We ran DFT (PBEsol) on COZr2 (P4/mmm, No. 123) and found that its E_form is -1.84 eV/atom.